First-principles data

Calculations on CuAg2Al in I4/mmm, tetragonal (on the lattice of CuAg2In) with DFT-r2SCAN yield a calculated Eg of 0.00 eV.